According to DFT-HSE06, hexagonal scandium aluminate (ScAlO₃) in P6₃/mmc has a calculated least direct gap of 6.30 eV.